Calculations on ZnSb2O(PO4)2 (P212121) with r2SCAN meta-GGA yield an n-type DOS effective mass of 8.9 m_e, a conduction band effective density of states Nc at 300 K of 6.7e+20 cm^-3, a ΔE to next CB of 0.00 eV, a hole effective mass of 3.2 m_e, a DOS effective mass m*_DOS (holes) of 5.8 m_e and an effective density of states at the valence band edge at 300 K of 3.5e+20 cm^-3.

With r2SCAN meta-GGA, we obtain for Na3Ca2ReO6 (sodium calcium rhenium oxide) (C2/m, monoclinic) an n-type DOS effective mass of 15 m_e, a conduction band effective density of states Nc at 300 K of 1.4e+21 cm^-3, an energy difference from the first conduction band to the next with the same spin of 0.65 eV, a hole effective mass of 43 m_e, a DOS effective mass m*_DOS (holes) of 25 m_e and an effective density of states at the valence band edge at 300 K of 3.1e+21 cm^-3.

Calculations on NaFeMo2O8 (sodium iron molybdenum oxide) (C2/c, monoclinic) with r2SCAN+U yield an n-type DOS effective mass of 8.3 m_e, a conduction band effective density of states Nc at 300 K of 6e+20 cm^-3, an energy difference from the first conduction band to the next with the same spin of 0.00 eV, a hole effective mass of 13 m_e, a DOS effective mass m*_DOS (holes) of 8.1 m_e and an effective density of states at the valence band edge at 300 K of 5.7e+20 cm^-3.

With r2SCAN meta-GGA, we obtain for Sn5Fe4ZnCu10S20 (I-42m, tetragonal) an n-type DOS effective mass of 0.75 m_e, a conduction band effective density of states Nc at 300 K of 1.6e+19 cm^-3, an energy difference from the first conduction band to the next with the same spin of 0.03 eV, a hole effective mass of 1.6 m_e, a DOS effective mass m*_DOS (holes) of 3.0 m_e and an effective density of states at the valence band edge at 300 K of 1.3e+20 cm^-3.

Calculations on SiN2 (Pa-3, cubic) with r2SCAN meta-GGA yield an n-type DOS effective mass of 3.0 m_e, a conduction band effective density of states Nc at 300 K of 1.3e+20 cm^-3, a ΔE to next CB of 0.61 eV, a hole effective mass of 0.74 m_e, a DOS effective mass m*_DOS (holes) of 4.0 m_e and an effective density of states at the valence band edge at 300 K of 2e+20 cm^-3.

Calculations on FeLi2SiO4 (P2_1/c, monoclinic) with r2SCAN+U yield an n-type DOS effective mass of 0.74 m_e, a conduction band effective density of states Nc at 300 K of 1.6e+19 cm^-3, an energy difference from the first conduction band to the next with the same spin of 0.33 eV, a DOS effective mass m*_DOS (holes) of 27 m_e, an effective density of states at the valence band edge at 300 K of 3.5e+21 cm^-3 and an energy separation to the next valence band of the same spin of 0.00 eV.

Calculations on SrReH9 (P63/mmc) with r2SCAN meta-GGA yield an n-type DOS effective mass of 1.4 m_e, a conduction band effective density of states Nc at 300 K of 4.3e+19 cm^-3, a ΔE to next CB of 0.70 eV, a hole effective mass of 1.0 m_e, a DOS effective mass m*_DOS (holes) of 1.6 m_e and an effective density of states at the valence band edge at 300 K of 4.9e+19 cm^-3.

With r2SCAN+rVV10, we obtain for C6H2KN3O7 (P2_1/m, monoclinic) an n-type DOS effective mass of 8.5 m_e, a conduction band effective density of states Nc at 300 K of 6.2e+20 cm^-3, a ΔE to next CB of 0.00 eV, a hole effective mass of 3.0 m_e, a DOS effective mass m*_DOS (holes) of 4.4 m_e and an effective density of states at the valence band edge at 300 K of 2.3e+20 cm^-3.

With r2SCAN+rVV10, we obtain for PdSnTe3 (palladium tin telluride) (C2/m, monoclinic) an n-type DOS effective mass of 1.5 m_e, a conduction band effective density of states Nc at 300 K of 4.5e+19 cm^-3, a ΔE to next CB of 0.24 eV, a hole effective mass of 0.83 m_e, a DOS effective mass m*_DOS (holes) of 1.3 m_e and an effective density of states at the valence band edge at 300 K of 3.7e+19 cm^-3.

Calculations on SrCeO3 (Pnma) with r2SCAN meta-GGA yield an n-type DOS effective mass of 45 m_e, a conduction band effective density of states Nc at 300 K of 7.5e+21 cm^-3, a ΔE to next CB of 0.00 eV, a hole effective mass of 3.4 m_e, a DOS effective mass m*_DOS (holes) of 5.2 m_e and an effective density of states at the valence band edge at 300 K of 3e+20 cm^-3.

With r2SCAN+rVV10, we obtain for C3H7ClFN (P2_1/c, monoclinic) an n-type DOS effective mass of 4.0 m_e, a conduction band effective density of states Nc at 300 K of 2e+20 cm^-3, a ΔE to next CB of 0.00 eV, a hole effective mass of 5.2 m_e, a DOS effective mass m*_DOS (holes) of 9.9 m_e and an effective density of states at the valence band edge at 300 K of 7.8e+20 cm^-3.

With r2SCAN+rVV10, we obtain for C14H21N3OS (P-1, triclinic) an n-type DOS effective mass of 4.7 m_e, a conduction band effective density of states Nc at 300 K of 2.5e+20 cm^-3, a ΔE to next CB of 0.08 eV, a hole effective mass of 9.2 m_e, a DOS effective mass m*_DOS (holes) of 6.0 m_e and an effective density of states at the valence band edge at 300 K of 3.7e+20 cm^-3.

Calculations on C18H18Cl2N2O2 (P-1, triclinic) with r2SCAN+rVV10 yield an n-type DOS effective mass of 4.5 m_e, a conduction band effective density of states Nc at 300 K of 2.4e+20 cm^-3, a ΔE to next CB of 0.10 eV, a hole effective mass of 3.2 m_e, a DOS effective mass m*_DOS (holes) of 6.3 m_e and an effective density of states at the valence band edge at 300 K of 3.9e+20 cm^-3.

With r2SCAN meta-GGA, we obtain for SrBaH2F6 (C2/c, monoclinic) an n-type DOS effective mass of 0.51 m_e, a conduction band effective density of states Nc at 300 K of 9.3e+18 cm^-3, a ΔE to next CB of 0.91 eV, a hole effective mass of 12 m_e, a DOS effective mass m*_DOS (holes) of 11 m_e and an effective density of states at the valence band edge at 300 K of 8.7e+20 cm^-3.

With r2SCAN+rVV10, we obtain for K2CeI2Cl4 (C2/m) an n-type DOS effective mass of 39 m_e, a conduction band effective density of states Nc at 300 K of 6.1e+21 cm^-3, a ΔE to next CB of 0.17 eV, a hole effective mass of 7.7 m_e, a DOS effective mass m*_DOS (holes) of 11 m_e and an effective density of states at the valence band edge at 300 K of 9e+20 cm^-3.

With r2SCAN+rVV10, we obtain for LiY5Se8 (F-43m) an n-type DOS effective mass of 0.87 m_e, a conduction band effective density of states Nc at 300 K of 2e+19 cm^-3, a ΔE to next CB of 0.00 eV, a hole effective mass of 1.7 m_e, a DOS effective mass m*_DOS (holes) of 3.6 m_e and an effective density of states at the valence band edge at 300 K of 1.7e+20 cm^-3.

Calculations on Mn5(SO3)2(SO4)(OH)4·2H2O (P2_1/m, monoclinic) with r2SCAN+U yield an n-type DOS effective mass of 0.53 m_e, a conduction band effective density of states Nc at 300 K of 9.6e+18 cm^-3, an energy difference from the first conduction band to the next with the same spin of 0.56 eV, an energy separation to the opposite-spin conduction band minimum of 0.12 eV, a hole effective mass of 25 m_e and a DOS effective mass m*_DOS (holes) of 10 m_e.

Calculations on KFePd3O8 (potassium iron palladium oxide) (Cm, monoclinic) with r2SCAN meta-GGA yield an n-type DOS effective mass of 8.6 m_e, a conduction band effective density of states Nc at 300 K of 6.4e+20 cm^-3, an energy difference from the first conduction band to the next with the same spin of 0.03 eV, a hole effective mass of 4.5 m_e, a DOS effective mass m*_DOS (holes) of 8.1 m_e and an effective density of states at the valence band edge at 300 K of 5.8e+20 cm^-3.

Calculations on Fe2CaSi4O12 (C2, monoclinic) with r2SCAN+U yield an n-type DOS effective mass of 24 m_e, a conduction band effective density of states Nc at 300 K of 3e+21 cm^-3, an energy difference from the first conduction band to the next with the same spin of 0.01 eV, a hole effective mass of 5.3 m_e, a DOS effective mass m*_DOS (holes) of 5.6 m_e and an effective density of states at the valence band edge at 300 K of 3.4e+20 cm^-3.

Calculations on C22H28Cd3N2O14P2 (P-1) with r2SCAN+rVV10 yield an n-type DOS effective mass of 9.6 m_e, a conduction band effective density of states Nc at 300 K of 7.5e+20 cm^-3, a ΔE to next CB of 0.98 eV, a hole effective mass of 11 m_e, a DOS effective mass m*_DOS (holes) of 10 m_e and an effective density of states at the valence band edge at 300 K of 8.4e+20 cm^-3.

Calculations on NaLaTeS (R-3m) with r2SCAN+rVV10 yield an n-type DOS effective mass of 3.7 m_e, a conduction band effective density of states Nc at 300 K of 1.8e+20 cm^-3, a ΔE to next CB of 0.62 eV, a hole effective mass of 2.0 m_e, a DOS effective mass m*_DOS (holes) of 4.7 m_e and an effective density of states at the valence band edge at 300 K of 2.6e+20 cm^-3.

Measurements on ZnTe (F-43m) find a hole mass of 0.68 m_e. Calculations on ZnTe (zinc telluride) (P4_2/mnm, tetragonal) with r2SCAN+rVV10 yield an n-type DOS effective mass of 0.17 m_e, a conduction band effective density of states Nc at 300 K of 1.7e+18 cm^-3, a ΔE to next CB of 0.00 eV, a hole effective mass of 0.79 m_e, a DOS effective mass m*_DOS (holes) of 1.5 m_e and an effective density of states at the valence band edge at 300 K of 4.6e+19 cm^-3.

Calculations on SrLaAlO4 (I4mm) with r2SCAN meta-GGA yield an n-type DOS effective mass of 0.70 m_e, a conduction band effective density of states Nc at 300 K of 1.5e+19 cm^-3, a ΔE to next CB of 1.64 eV, a hole effective mass of 1.9 m_e, a DOS effective mass m*_DOS (holes) of 6.2 m_e and an effective density of states at the valence band edge at 300 K of 3.9e+20 cm^-3.

Calculations on AmGaTeO6 (P-31c, trigonal) with r2SCAN meta-GGA yield an n-type DOS effective mass of 7.8 m_e, a conduction band effective density of states Nc at 300 K of 5.4e+20 cm^-3, an energy difference from the first conduction band to the next with the same spin of 0.00 eV, an energy separation to the opposite-spin conduction band minimum of 1.27 eV, a hole effective mass of 8.3 m_e and a DOS effective mass m*_DOS (holes) of 11 m_e.